RPBE//rev-vdW-DF2 run on CH2NH2* dissociation to CHNH2* + H* on the TiN(100) surface exposing both N and Ti (remark: not checked against measurements) finished: reaction energy (each species adsorbed separately) = 1.38 eV
r2SCAN+rVV10 run on a single O adatom on Cu(111) finished: distance to the nearest Cu atom (at the easiest hop's saddle) = 1.83 Å, height above the clean surface's outermost atom (at the easiest hop's saddle) = 1.16 Å, Bader charge (at the easiest hop's saddle) = -1.00 e, magnitude of its Hirshfeld spin moment (at the easiest hop's saddle) = 0.00 μB
HSE06 (partly with r2SCAN force constants) + T-matrix run on silicon-I, substitutional Sn, neutral (remark: not checked against measurements) finished: resonant phonon-scattering frequency = 2.6 THz
rev-vdW-DF2 run on AlH(CH3)F_ads → AlH(CH3)_ads + F_ads on aluminum-terminated Al3Ta(110) (remark: this method puts whole depositions too far uphill) finished: reaction energy (each species adsorbed separately) = 0.65 eV
DFT-r2SCAN run on InGaZnO4 with an amorphous structure, O atom (bonded to 1 In, 1 Ga and 1 Zn; 3.66 Å from the defect) at an O vacancy (charge 0; the missing O was bonded to 2 Ga and 1 Zn; nearest metals Ga at 1.3 Å, Zn at 1.9 Å, Ga at 2.5 Å, Ga at 3.1 Å and Zn at 3.4 Å) (remark: not checked against measurements; a learned potential made the glass; with the core hole its sign may differ) finished: initial-state O 1s binding-energy shift (relative to its element's mean in the defect-free film) = -0.15 eV, initial-state O 1s binding-energy shift (relative to the same atom without the defect) = 0.04 eV
transition-state theory on rev-vdW-DF2//r2SCAN+rVV10 (no better than guessing on published processes) run on adsorbate-free C54-TiSi2(001) with respect to amorphous SiO2 with 4.1 surface OH groups/nm², initial uptake of MoCl5 after the inhibitor bis(dimethylamino)dimethylsilane (100 Pa; a full layer wherever it stays), precursor at 10 Pa (remark: this method missed its lab check on sticking probabilities; first steps on ideal surfaces, not a film's selectivity; one patch of a glass that a learned potential made; the slab has a lower form; this approach missed its lab check on selectivity) finished: log10 of the uptake rate on TiSi2(001) over that on SiO2 (250 °C) = 9.2
PBEsol on HSE06 geometries run on β-Si3N4 (P63/m), vacancy of N next to interstitial H, charge -3, spin 1/2, on the N site with 3 Si at a mean 1.74 Å, about Cs symmetry, nucleus: Si with 1 H at 1.57 Å, 3 N at 1.96 to 2.06 Å and 2 Si at 2.38 Å, with the most spin (remark: the isotropic part lacks core polarization) finished: isotropic ²⁹Si hyperfine coupling a = -785 MHz, axial ²⁹Si hyperfine coupling b (A∥ = a + 2b) = -7.36 MHz
DFT-HSE06 run on interstitial H near the interface of amorphous HfO2 on amorphous Al2O3, 4.6 Å into the amorphous Al2O3 from interface 2, bonded to 1 O at charge +1, bonded to 2 Al at charge -1 (remark: one site in one model; a metastable level; this method missed its lab check; includes rebonding) finished: vertical level above valence band of amorphous HfO2 (charge 0 to +1) = 0.61 eV, relaxation energy after the vertical transition (charge 0 to +1) = 4.69 eV, mass-weighted displacement ΔQ between the charge states (+1/0) = 7.4 amu^½ Å
BEEF-vdW on rescaled rev-vdW-DF2 geometries run on Cl substituting for one Si atom in the outermost atomic layer of Si-terminated NiSi2(111), Cl relaxes off the site (remark: the same calculation in rev-vdW-DF2 missed its lab check on pure metals; metastable, as the impurity lies lower away from the site) finished: substitution energy (Cl taken from gaseous HCl minus ½ H2, Si returned to solid Si) = 0.25 eV, segregation energy (from the like site 4.6 Å deep, negative if this site is favored) = -2.88 eV
RPBE//rev-vdW-DF2 run on the reaction Ti(CH3)2Cp2* → Ti(cyclo[CCHCHCHCH])(CH3)2(Cp)* + H* on Si-terminated C54-TiSi2(111) precovered with 17.6 Ti per nm², 1.82 nm² cell (remark: the program warned about an electronic state; the barrier may be too low, as DFT didn't follow the whole path) finished: energy of the transition state relative to the gas-phase reactant = -0.63 eV
DFT-PBEsol run on Ag solute at the Σ5(210)[001] STGB in fcc Ir, one solute atom per 0.83 nm² (remark: only its sign in r2SCAN was checked against measurements; the fracture surfaces are metastable) finished: Rice-Wang change in the work of separation per solute atom (negative if embrittling) (solute at its most stable site on either fracture surface) = -1.43 eV
r2SCAN+rVV10//rev-vdW-DF2 run on the reaction HBr* → Br* + H* on Si-terminated tetragonal MoSi2(112) (remark: not checked against measurements) finished: reaction energy (each species adsorbed separately) = -1.98 eV
r2SCAN ΔSCF on r2SCAN+rVV10 geometries run on bare Mo(110) surface, surface Mo atom (bonded to 10 Mo, and to Ga of the adsorbate; level with the adsorbate-free surface's top heavy atom; one of 3 alike) beside reacted GaMe3 (split into CH3Ga (on Mo) and 2 × CH3 (on Mo)), coverage 0.89 per nm² (remark: its lab check passed, but had no case like this; other products may be lower) finished: core-level Mo 3d5/2 binding energy (from the Fermi level, calibrated to one measured line) = 227.59 eV, core-level Mo 3d5/2 binding-energy shift (relative to the substrate's own line) = -0.31 eV, initial-state part of the Mo 3d5/2 shift (relative to the substrate's own line) = -0.25 eV, final-state (screening) part of the Mo 3d5/2 shift (relative to the substrate's own line) = -0.06 eV
HSE06 on r2SCAN+rVV10 geometries run on unsupported 6-cation-layer Hf0.5Zr0.5O2 (110) slab cleaved from the monoclinic P21/c phase, Hf and Zr in alternate planes, bare (remark: not checked against measurements) finished: surface energy (mean of both faces) = 1.43 J/m2, energy relative to the bulk monoclinic (P21/c) phase = 567.8 meV per cation, energy of the crystal that it was cut from relative to the bulk monoclinic (P21/c) phase = 0.1 meV per cation, magnitude of the difference between its faces' vacuum levels = 0.00 eV
transition-state theory with Eckart tunneling on PBE0-D3(BJ)//ωB97X-D3(BJ) run on the gas-phase silylation SiH(CH3)3 + SiH4 → CH3SiH(CH3)SiH3 + CH4 (remark: not checked against measurements) finished: log10 of the rate constant in cm³ molecule⁻¹ s⁻¹ (100 °C, high-pressure limit) = -52.9, log10 of the rate constant in cm³ molecule⁻¹ s⁻¹ (200 °C, high-pressure limit) = -44.4, log10 of the rate constant in cm³ molecule⁻¹ s⁻¹ (300 °C, high-pressure limit) = -38.8, log10 of the rate constant in cm³ molecule⁻¹ s⁻¹ (400 °C, high-pressure limit) = -34.8
ωB97M-V/SMD//B3LYP-D4 with no outer waters and a literature proton hydration energy run on aqueous acid–base equilibrium [HfCl3(OH)(H2O)2] ⇌ H⁺ + [HfCl3(OH)2(H2O)]⁻ (remark: this method missed its lab check; the method's mean absolute error on like measurements is 4.1 log units) finished: pKa at 25 °C = -0.7, standard Gibbs energy of reaction at 25 °C = -4.0 kJ/mol
DFT-r2SCAN run on alpha-quartz SiO2 (P3221), Al on Si's site next to interstitial H, charge 0, C1 symmetry, local vibrational mode: the only one, mainly a stretch of O-H finished: harmonic wavenumber = 3519 cm-1, harmonic wavenumber (D in place of the defect's H) = 2562 cm-1, harmonic wavenumber (¹⁸O in place of ¹⁶O at an O 0.98 Å from the defect's H) = 3507 cm-1
DFT-PBEsol run on rutile TiO2, (101) film at 0% biaxial strain, space group I212121, the ideal rutile cell's axes, single domain at 0 K and fixed strain (remark: the same calculation in r2SCAN+rVV10 missed its lab check; functionals disagree over twofold along one direction; its symmetry isn't settled; undoped rutile TiO2 comes out much too soft) finished: mean static permittivity = 483, static permittivity normal to the film = 700, static permittivity along a = 288, static permittivity along b = 290, static permittivity along c = 870
PBE0-D3(BJ)//ωB97X-D3(BJ) run on gas-phase dissociative electron attachment e⁻ + GaMeCl2 → GaMeCl⁻ + Cl (remark: not checked against measurements) finished: thermochemical threshold energy at 0 K = 2.55 eV
PBEsol ΔSCF on r2SCAN+rVV10 geometries run on bare α-Al2O3(0001), surface O atom (bonded to 5 Al; 2.2 Å below the adsorbate-free surface's top heavy atom) beside reacted Ta(NMe2)5 (split into C8H24N4Ta (on Al and O) and C2H6N (on Al)), coverage 0.73 per nm² (remark: its lab check passed, but had no case like this; other products may be lower) finished: core-level O 1s binding energy (from the vacuum level of the adsorbate-free surface, calibrated to one measured line) = 535.66 eV, core-level O 1s binding-energy shift (relative to the substrate's own line) = 0.19 eV
RPBE on rescaled r2SCAN geometries run on CoSi2 (cobalt disilicide) (Fm-3m, #225), freestanding 1.23-nm-thick (111)-oriented thin film, 12 atomic layers, both faces Si-terminated and cut 0.77 Å above the next Co layer, 300 K, current along [1-21] (remark: not checked against measurements) finished: ballistic conductance per width (Fermi level shifted by -0.2 eV) = 13.4 G₀/nm, ballistic conductance per width (Fermi level shifted by -0.1 eV) = 13.3 G₀/nm, ballistic conductance per width (Fermi level shifted by +0.1 eV) = 11.9 G₀/nm, ballistic conductance per width (Fermi level shifted by +0.2 eV) = 10.1 G₀/nm
B2GP-PLYP-D3(BJ)//ωB97X-D3(BJ) run on the gas-phase dissociative ionization e⁻ + Ta(NtBu)(NEt2)2 → Ta(NEt2)2⁺ (rearranged) + NtBu + 2 e⁻ (remark: not checked against measurements; a ground state's spin is unsure) finished: thermochemical threshold energy at 0 K = 11.67 eV
r2SCAN + transition-state theory with r2SCAN vibrations run on Ni2Al3 (P-3m1, #164), stoichiometric crystal (remark: this method missed its lab check on diffusion in compounds; leaves out a mechanism that could be faster; a lower path may exist) finished: Arrhenius activation energy at 300 °C of the net-transport (not tracer) diffusivity of Ni (along c) = 3.53 eV, log10 of the net-transport (not tracer) diffusivity of Ni in cm²/s at 100 °C (along c) = -48.2, log10 of the net-transport (not tracer) diffusivity of Ni in cm²/s at 300 °C (along c) = -31.6, log10 of the net-transport (not tracer) diffusivity of Ni in cm²/s at 400 °C (along c) = -27.0, prefactor of the net-transport (not tracer) diffusivity of Ni (along c) = 0.3 cm²/s, activation volume of the net-transport (not tracer) diffusivity of Ni (along c) = 0.85 atomic volumes
binary-encounter-Bethe (BEB) theory on Hartree-Fock orbitals with an ωB97M-V threshold run on gaseous GeMe3(OMe), name: methoxytrimethylgermane (remark: not checked against measurements) finished: total electron-impact ionization cross section at 10 eV = 0.0782 Å², total electron-impact ionization cross section at 12 eV = 0.422 Å², total electron-impact ionization cross section at 15 eV = 1.57 Å², total electron-impact ionization cross section at 20 eV = 5.16 Å², total electron-impact ionization cross section at 30 eV = 10.6 Å², total electron-impact ionization cross section at 50 eV = 15.1 Å²